Calculated properties

Calculations on NiCoRu [Pmm2, no. 25] with DFT-PBEsol yield a unit-cell edge length a of 2.573 Å, a unit cell dimension b of 3.556 Å, a unit-cell parameter c of 7.528 Å, a mass density of 10.54 g/cm³, a ⟨dNN⟩ of 2.429 Å and a mean Ni–neighbor distance (12 nearest neighbors) of 2.522 Å.
Calculations on TiCoPdGa [F-43m] with DFT-PBEsol yield a unit-cell edge length a of 5.980 Å.
Calculations on a substitutional In impurity at the Mg site in CuMgCa [P21/c, no. 14] (1/8 substitution) with DFT (r2SCAN) yield a unit-cell edge length a of 6.483 Å, a unit cell dimension b of 5.693 Å, a unit-cell parameter c of 7.960 Å, an avg. dopant–NN distance (3 neighbors) of 2.761 Å and a change in average atomic volume of -0.593 %.
Calculations on a substitutional Pb impurity at the Zn site (site 1 of 2) in β-zinc diphosphide [P21/c, no. 14] (1/16 substitution) with DFT (r2SCAN) yield a unit-cell edge length a of 8.858 Å, a unit cell dimension b of 7.270 Å, a unit-cell parameter c of 7.657 Å, an avg. dopant–NN distance (4 neighbors) of 2.695 Å and a change in average atomic volume of 2.192 %.